First-principles data

1. Nb2AsP (space group #31), 2/2 superlattice: DFT (PBEsol) average distance from As to its 6 nearest neighbors 2.605 Å